According to the study of a defect (r2SCAN+rVV10, against HSE06's band edges), an interstitial hydrogen atom (Hᵢ) in Sr₃B₂N₄ (Pm3̄m) has a ΔH_f of the defect at E_F = E_VBM + E_g/2 in its most favorable growth limit of 0.54 eV.
At the the study of a defect (r2SCAN, against HSE06's band edges) level, an indium-for-bismuth substitution (InBi) in Bi₂MgO₅ (Pbca) shows a ΔH_f of the defect at E_F = E_VBM + E_g/2 in its most favorable growth limit of 1.47 eV.
According to the study of a defect (r2SCAN+rVV10, against HSE06's band edges), an interstitial palladium atom (Pdᵢ) in Ag₂HgGeTe₂S₂ (C2) has a ΔH_f of the defect at E_F = E_VBM + E_g/2 in its most favorable growth limit of 1.06 eV and an interstitial formation energy at mid-gap (elemental reference) of 0.27 eV.
At the the study of a defect (r2SCAN+rVV10, against HSE06's band edges) level, an aluminum-for-gallium substitution (AlGa) in CdGaSbTe (R3m) shows a ΔH_f of the defect at E_F = E_VBM + E_g/2 in its most favorable growth limit of -0.08 eV.
According to the study of a defect (r2SCAN+rVV10, against HSE06's band edges), an interstitial phosphorus atom (Pᵢ) in Bi₄SiSe₇ (P3̄m1) has a ΔH_f of the defect at E_F = E_VBM + E_g/2 in its most favorable growth limit of -0.12 eV and an interstitial formation energy at mid-gap (elemental reference) of -0.28 eV.
At the the study of a defect (r2SCAN+rVV10, against HSE06's band edges) level, an aluminum-for-platinum substitution (AlPt) in alpha-platinum(IV) oxide (P3̄m1) shows a ΔH_f of the defect at E_F = E_VBM + E_g/2 in its most favorable growth limit of 0.78 eV.
According to the study of a defect (r2SCAN+rVV10, against HSE06's band edges), interstitial F in C2F6 (C2/m) has a ΔH_f of the defect at E_F = E_VBM + E_g/2 in its most favorable growth limit of 3.43 eV and an interstitial formation energy at mid-gap (elemental reference) of 0.89 eV.
At the the study of a defect (r2SCAN+rVV10, against HSE06's band edges) level, an antimony-for-tellurium substitution (SbTe) in CuHgInTe₃ (C222₁) shows a ΔH_f of the defect at E_F = E_VBM + E_g/2 in its most favorable growth limit of 0.58 eV.